Simulation summary

WOBr₄ (space group I4), -0.75% biaxial strain in the (001) plane by B3PW91 -> theoretical band gap 2.1 eV
ordered Pb₃Cd₂Se₂Te₀.₅S₂.₅ (space group Pm) by HSE06 -> shortest distance from Cd to its first shell of neighbours 2.653 Å, longest distance from Cd to its first shell of neighbours 3.426 Å
1T-HfS₂ (space group P3̄m1) by optB88-vdW -> hole mass (harmonic mean over directions) 0.771 m_e
TaNbVO₆ (space group Cm), spins parallel by HSE06 -> net moment 0.3 μB/atom